{"formula": "perovskite SrTiO3 with 1 W for Ti and 1 Sr vacancy in 8 formula units", "case": "lowest arrangement found, stress-free, space group R3, pseudocubic axes a ≤ b ≤ c, single domain at 0 K and fixed strain", "xc": "PBEsol", "remark": "the same calculation in r2SCAN+rVV10 missed its lab check; the cell is polar, so this may be a frozen ferroelectric's response; omits the quantum motion that keeps real SrTiO3 non-polar", "minimum principal static relative permittivity": 89.4, "intermediate principal static relative permittivity": 131, "ε_static (largest eigenvalue)": 131}
{"formula": "TiO2:Sc (rutile, 2 Sc_Ti + 1 V_O in 8 f.u.)", "case": "coherent (101) epitaxy on RuO2, most stable of the configurations tested, P1, ideal rutile setting, single-domain state at 0 K, strain held fixed", "xc": "PBEsol", "remark": "the same calculation in r2SCAN+rVV10 missed its lab check; undoped rutile TiO2 comes out much too soft", "minimum principal static relative permittivity": 22.3, "intermediate principal static relative permittivity": 40.4, "ε_static (largest eigenvalue)": 51.8}
{"formula": "rutile TiO2 with 2 N_O + 1 V_O per 8 f.u.", "case": "energetically preferred among the configurations studied, no residual stress, space group No. 44 (Imm2), a ≤ b (ideal rutile host axes), monodomain at 0 K with strain held fixed", "xc": "PBEsol", "remark": "the same calculation in r2SCAN+rVV10 missed its lab check; undoped rutile TiO2 comes out much too soft", "minimum principal static relative permittivity": 56.8, "intermediate principal static relative permittivity": 72.3, "ε_static (largest eigenvalue)": 105}
{"formula": "(Sc, Sb) co-doped rutile TiO2 with 1 Sc and 1 Sb on Ti sites in 8 formula units", "case": "lowest arrangement found, stress-free, space group C2/m, the ideal rutile cell's axes a ≤ b, single domain at 0 K and fixed strain", "xc": "r2SCAN+rVV10 with PBEsol's Born charges and ε∞", "remark": "this method missed its lab check; undoped rutile TiO2 comes out much too soft", "minimum principal static relative permittivity": 51.5, "intermediate principal static relative permittivity": 104, "ε_static (largest eigenvalue)": 191}
{"formula": "TiO2:Al (rutile, 2 Al_Ti + 1 V_O in 8 f.u.)", "case": "most stable configuration found, (110)-oriented film, 0% in-plane biaxial strain, Cm symmetry, axes of the ideal rutile cell, a ≤ b, monodomain, fixed strain, 0 K", "xc": "PBEsol", "remark": "the same calculation in r2SCAN+rVV10 missed its lab check; undoped rutile TiO2 comes out much too soft", "minimum principal static relative permittivity": 28.2, "intermediate principal static relative permittivity": 29.4, "ε_static (largest eigenvalue)": 78.4}
{"formula": "(La, Al) co-substituted perovskite SrTiO3 (1 La on Sr sites and 1 Al on Ti sites per 4 formula units)", "case": "lowest arrangement found, (111) film clamped to the lattice of SrRuO3, space group P1, pseudocubic axes a ≤ b ≤ c, single domain at 0 K and fixed strain", "xc": "LDA", "remark": "the same calculation in r2SCAN+rVV10 missed its lab check; functionals disagree on how polar it is; for one orientation of the dopants; the cell is polar, so this may be a frozen ferroelectric's response; omits the quantum motion that keeps real SrTiO3 non-polar", "minimum principal static relative permittivity": 60.7, "intermediate principal static relative permittivity": 98.7, "ε_static (largest eigenvalue)": 183}
{"formula": "TiO2:In (rutile, 2 In_Ti + 1 V_O in 8 f.u.)", "case": "energetically preferred among the configurations studied, no residual stress, space group No. 44 (Imm2), a ≤ b (ideal rutile host axes), monodomain at 0 K with strain held fixed", "xc": "LDA", "remark": "the same calculation in r2SCAN+rVV10 missed its lab check; undoped rutile TiO2 comes out much too soft", "minimum principal static relative permittivity": 16.2, "intermediate principal static relative permittivity": 31.7, "ε_static (largest eigenvalue)": 52.4}
{"formula": "perovskite-phase SrTiO3", "case": "(001) film clamped to the lattice of SrNbO3, space group Ima2, pseudocubic axes a ≤ b, single domain at 0 K and fixed strain", "xc": "LDA", "remark": "the same calculation in r2SCAN+rVV10 missed its lab check; the cell is polar, so this may be a frozen ferroelectric's response; omits the quantum motion that keeps real SrTiO3 non-polar", "minimum principal static relative permittivity": 33.0, "intermediate principal static relative permittivity": 58.3, "ε_static (largest eigenvalue)": 65.1}
{"formula": "periodic stack of TiO2 and SnO2 (101) layers sharing one rutile lattice", "case": "1 and 1 cation planes in turn, stress-free, space group Pc, the ideal rutile cell's axes, single domain at 0 K and fixed strain", "xc": "PBEsol", "remark": "the same calculation in r2SCAN+rVV10 missed its lab check; the cell is polar, so this may be a frozen ferroelectric's response; undoped rutile TiO2 comes out much too soft", "minimum principal static relative permittivity": 24.1, "intermediate principal static relative permittivity": 38.0, "ε_static (largest eigenvalue)": 46.6}
{"formula": "rutile polymorph of TiO2", "case": "(111) film clamped to the lattice of IrO2, space group C2/m, the ideal rutile cell's axes a ≤ b, single domain at 0 K and fixed strain", "xc": "r2SCAN+rVV10 with PBEsol's Born charges and ε∞", "remark": "this method missed its lab check; functionals disagree on whether it's polar; its symmetry isn't settled; undoped rutile TiO2 comes out much too soft", "minimum principal static relative permittivity": 81.7, "intermediate principal static relative permittivity": 152, "ε_static (largest eigenvalue)": 510}
{"formula": "TiO2 (anatase, 8 f.u. cell, 5 Ge in place of Ti)", "case": "one SQS supercell relaxed to zero stress, P2 symmetry, parent anatase axes, a ≤ b, clamped single-domain response at 0 K", "xc": "r2SCAN+rVV10 with PBEsol's Born charges and ε∞", "remark": "this method missed its lab check", "minimum principal static relative permittivity": 12.9, "intermediate principal static relative permittivity": 17.8, "ε_static (largest eigenvalue)": 19.4}
{"formula": "Ruddlesden-Popper phase Ba3Ti2O7", "case": "(001) film biaxially strained by -2%, I4/mmm structure, indexed on the parent RP cell with a ≤ b, single domain, clamped at constant strain, 0 K", "xc": "LDA", "remark": "the same calculation in r2SCAN+rVV10 missed its lab check", "minimum principal static relative permittivity": 33.4, "intermediate principal static relative permittivity": 87.3, "ε_static (largest eigenvalue)": 88.8}
{"formula": "Al-substituted anatase TiO2 with 4 Al on the Ti sublattice and 2 vacancies on the O sublattice per 12 f.u.", "case": "one SQS supercell relaxed to zero stress, P1 symmetry, parent anatase axes, a ≤ b, clamped single-domain response at 0 K", "xc": "PBEsol", "remark": "the same calculation in r2SCAN+rVV10 missed its lab check", "minimum principal static relative permittivity": 13.7, "intermediate principal static relative permittivity": 15.5, "ε_static (largest eigenvalue)": 18.8}
{"formula": "perovskite SrTiO3 with 2 Sc for Ti and 1 O vacancy in 4 formula units", "case": "lowest arrangement found, stress-free, space group Cm, pseudocubic axes a ≤ b ≤ c, single domain at 0 K and fixed strain", "xc": "PBEsol", "remark": "the same calculation in r2SCAN+rVV10 missed its lab check; omits the quantum motion that keeps real SrTiO3 non-polar", "minimum principal static relative permittivity": 24.5, "intermediate principal static relative permittivity": 31.9, "ε_static (largest eigenvalue)": 33.2}
{"formula": "(La, Al) co-substituted perovskite SrTiO3 (1 La on Sr sites and 1 Al on Ti sites per 4 formula units)", "case": "lowest arrangement found, (001) film clamped to the lattice of SrMoO3, space group P1, pseudocubic axes a ≤ b, single domain at 0 K and fixed strain", "xc": "PBEsol", "remark": "the same calculation in r2SCAN+rVV10 missed its lab check; for one orientation of the dopants; the cell is polar, so this may be a frozen ferroelectric's response; omits the quantum motion that keeps real SrTiO3 non-polar", "minimum principal static relative permittivity": 50.6, "intermediate principal static relative permittivity": 92.1, "ε_static (largest eigenvalue)": 112}
{"formula": "Ba-alloyed SrTiO3 perovskite with 4 Ba on the Sr sublattice per 8 formula units", "case": "one quasi-random cell, (001) film at +3% biaxial strain, space group Ama2, pseudocubic axes a ≤ b, single domain at 0 K and fixed strain", "xc": "LDA", "remark": "the same calculation in r2SCAN+rVV10 missed its lab check; for one orientation of the dopants; the cell is polar, so this may be a frozen ferroelectric's response; omits the quantum motion that keeps real SrTiO3 non-polar", "minimum principal static relative permittivity": 27.9, "intermediate principal static relative permittivity": 55.7, "ε_static (largest eigenvalue)": 62.5}
{"formula": "perovskite-phase TbScO3", "case": "space group Pnma, unstressed, pseudo-cubic axes ordered a ≤ b ≤ c, fixed-strain monodomain response at 0 K", "xc": "r2SCAN+rVV10 with PBEsol's Born charges and ε∞", "minimum principal static relative permittivity": 21.4, "intermediate principal static relative permittivity": 24.8, "ε_static (largest eigenvalue)": 28.6}
{"formula": "rock-salt MgO with 5 Be for Mg in 16 formula units", "case": "lowest arrangement found, stress-free, space group P1, pseudocubic axes a ≤ b ≤ c, single domain at 0 K and fixed strain", "xc": "PBEsol", "remark": "the same calculation in r2SCAN+rVV10 missed its lab check; the rock-salt cell is probably only metastable; r2SCAN+rVV10 misses the rise in permittivity seen in real (Be,Mg)O films", "minimum principal static relative permittivity": 8.76, "intermediate principal static relative permittivity": 9.10, "ε_static (largest eigenvalue)": 12.6}
{"formula": "(La, Al) co-doped Ruddlesden-Popper Sr4Ti3O10 (2 La on Sr sites and 2 Al on Ti sites per 2 formula units)", "case": "lowest arrangement found, stress-free, space group P1, the ideal Ruddlesden-Popper cell's axes a ≤ b, single domain at 0 K and fixed strain", "xc": "PBEsol", "remark": "the same calculation in r2SCAN+rVV10 missed its lab check; functionals disagree on whether it's polar; the cell is polar, so this may be a frozen ferroelectric's response", "minimum principal static relative permittivity": 25.0, "intermediate principal static relative permittivity": 54.9, "ε_static (largest eigenvalue)": 57.6}
{"formula": "rutile-type TiO2 with 1 La on the Ti sublattice and 1 F on the O sublattice per 8-formula-unit cell", "case": "lowest-energy arrangement identified, unstressed, P1, a ≤ b in the ideal rutile setting, single-domain constant-strain response at 0 K", "xc": "r2SCAN+rVV10 with PBEsol's Born charges and ε∞", "remark": "this method missed its lab check; the rutile cell is partly reconstructed; the cell is polar, so this may be a frozen ferroelectric's response; undoped rutile TiO2 comes out much too soft", "minimum principal static relative permittivity": 14.3, "intermediate principal static relative permittivity": 50.7, "ε_static (largest eigenvalue)": 52.1}
{"formula": "rutile TiO2 supercell (8 formula units) with 1 Zr substituting for Ti", "case": "(101) film commensurately strained to RuO2, P-1 symmetry, axes in the ideal rutile setting, single-domain response at constant strain and 0 K", "xc": "PBEsol", "remark": "the same calculation in r2SCAN+rVV10 missed its lab check; a very soft mode makes the permittivity uncertain normal to the film; functionals disagree on whether it's polar; for one orientation of the dopants; undoped rutile TiO2 comes out much too soft", "minimum principal static relative permittivity": 119, "intermediate principal static relative permittivity": 147, "ε_static (largest eigenvalue)": 540}
{"formula": "Hf-alloyed RP Sr3Ti2O7 (1 Ti → Hf per 2 f.u.)", "case": "stress-free, space group C2, the ideal Ruddlesden-Popper cell's axes a ≤ b, single domain at 0 K and fixed strain", "xc": "LDA", "remark": "the same calculation in r2SCAN+rVV10 missed its lab check; the cell is polar, so this may be a frozen ferroelectric's response; its symmetry isn't settled", "minimum principal static relative permittivity": 25.2, "intermediate principal static relative permittivity": 118, "ε_static (largest eigenvalue)": 123}
{"formula": "perovskite-phase BaSnO3", "case": "(111) epilayer, in-plane strain +2%, space group R-3m, pseudocubic a ≤ b ≤ c, monodomain, strain clamped, T = 0 K", "xc": "r2SCAN+rVV10 with PBEsol's Born charges and ε∞", "remark": "not checked against measurements; functionals give different space groups", "minimum principal static relative permittivity": 18.7, "intermediate principal static relative permittivity": 21.3, "ε_static (largest eigenvalue)": 21.7}
{"formula": "perovskite SrTiO3 supercell of 8 formula units with 1 Sr removed and 2 H added interstitially", "case": "most favorable arrangement found, cell and ions relaxed, space group Pm, pseudo-cubic axes with a ≤ b ≤ c, monodomain fixed-strain response at 0 K", "xc": "r2SCAN+rVV10 with PBEsol's Born charges and ε∞", "remark": "this method missed its lab check; the cell is polar, so this may be a frozen ferroelectric's response; omits the quantum motion that keeps real SrTiO3 non-polar", "minimum principal static relative permittivity": 35.7, "intermediate principal static relative permittivity": 109, "ε_static (largest eigenvalue)": 182}